{"compound": "2H-SiC", "space_group": "P63mc", "method": "GGA-PBE", "a-axis length [Å]": 3.091, "c-axis length [Å]": 5.072, "lab value": "a = 3.076, c = 5.058 Å (2H)"}
{"compound": "In2CS(11-20) surface", "space_group": "R3m, #160", "system": "7.7 Å thick film", "method": "GGA-PBE", "average nearest-neighbor distance [Å]": 2.259, "slab thickness between the outermost nuclei [Å]": 6.101, "minimum atomic pair distance r_min [Å]": 2.128}
{"compound": "L12 PdFe3(111) surface", "space_group": "Pm-3m, #221", "system": "8.5 Å thick film", "method": "r2SCAN+rVV10", "total magnetic moment per atom [Bohr magnetons per atom]": 2.29}
{"compound": "GeSi3C3Sn", "space_group": "P3m1, #156", "system": "Ga replacing Si (GaSi) (next to 1 C), site fraction 1/12", "method": "GGA-PBE", "a-axis length [Å]": 3.379, "c-axis length [Å]": 11.59, "average nearest-neighbor distance at the doped site [Å]": 1.941, "lattice volume change on a per-atom basis [%]": 0.205}
{"compound": "lithium gallate(001) surface", "space_group": "I4_1/amd, #141", "system": "6.4 Å thick film", "method": "GGA-PBEsol", "VBM depth below vacuum [eV]": 5.66}
{"compound": "A15 trivanadium silicide", "system": "neutral vacant vanadium site (Va_V), periodic cell with 32 atoms", "method": "r2SCAN meta-GGA", "remark": "doubtful", "density of electronic states g(E) within roughly 0.4 eV on either side of the Fermi level [states/eV per atom]": 0.987}
{"compound": "Ga2SeS", "space_group": "R3m", "system": "sheet, 3 layers", "method": "r2SCAN+D3(BJ)", "remark": "doubtful", "electron affinity [eV]": 4.27}
{"compound": "BiCuOTe(100) surface", "space_group": "P4/nmm, #129", "system": "4.0 Å thick film", "method": "r2SCAN meta-GGA", "VBM depth below vacuum [eV]": 3.71}